SnHfCaBaO$_{6}$ [F$\bar{4}$3m]
functional: r2SCAN meta-GGA
electric field gradient (EFG) V$_{zz}$ at barium nuclei: 0.00 ×10²¹ V/m²
electric field gradient (EFG) V$_{zz}$ at calcium nuclei: 0.00 ×10²¹ V/m²
electric field gradient (EFG) V$_{zz}$ at hafnium nuclei: 0.00 ×10²¹ V/m²
electric field gradient (EFG) V$_{zz}$ at tin nuclei: 0.00 ×10²¹ V/m²
electric field gradient (EFG) V$_{zz}$ at oxygen nuclei: 3.98 ×10²¹ V/m²
EFG asymmetry parameter η at the O site: 0.69